Computed values

| compound | symmetry | case | theory | result |
|---|---|---|---|---|
| ordered In0.5Ga0.5S0.25Se0.75 | - | 2D sheet, both in-plane lattice constants changed by +1.5% | GGA-PBEsol | mean nearest-neighbor separation 2.473 angstrom; distance between the outermost atomic planes 5.121 angstrom; smallest first-neighbour distance of indium 2.567 angstrom; maximum first-shell bond length around indium 2.659 angstrom |
| GeAs2S2Te2 | Cm, no. 8 | constrained to the GeSb2S2Te2 lattice | r²SCAN | mean nearest-neighbor separation 2.394 angstrom; average distance from the As site to the atoms in its nearest-neighbour shell 2.859 angstrom |
| Sn2CuAg5 | Pm, no. 6 | [010] axis strained by +2%, remaining dimensions unchanged | r²SCAN | mean nearest-neighbor separation 2.885 angstrom; smallest first-neighbour distance of copper 2.775 angstrom; maximum first-shell bond length around copper 3.103 angstrom |
| NbVTe4 | - | 2D sheet | DFT-LDA | mean nearest-neighbor separation 2.684 angstrom; distance between the outermost atomic planes 3.675 angstrom; unit-cell edge length a 3.532 angstrom; b 6.069 angstrom; Te-site bond length averaged over the 3 nearest neighbours 2.709 angstrom |